Calculated properties

When ZrSiN2O (Cc) is calculated with WC, the volume is 15 Å³/atom.
When ordered Ta0.5Nb0.5N (P-3m1) is calculated with SevenNet-0 (machine-learned potential), the elastic constant C44 is 140.0 GPa.
We ran PBE on Co2NiIrAl4 (P4/mmm) (2 + 2 superlattice) and found that its density of states within about 0.4 eV of the Fermi level is 0.479 states/eV per atom.
When CoPdNi2Ge2Si2 (Pm) (1 + 1 superlattice) is calculated with PET-OMat-S (machine-learned potential), the elastic Debye temperature is 395.9 K.
We ran PBE+D3(BJ) on a nanosheet of BiSbTe3 (bilayer, one layer rotated by 180°, Te directly above Te) and found that its calculated smallest direct gap is 0.825 eV.
We ran MACE-MPA-0 (machine-learned potential) on Zn2SnSiO6 (R3) and found that its volume is 10 Å³/atom.
We ran PBE+D3(BJ) on a nanosheet of tantalum disulfide (TaS2) and found that its work function is 5.9 eV.
When a nanosheet of BiSbSeTe2 is calculated with PBE+D3(BJ), the energy of formation is -0.2 eV/atom.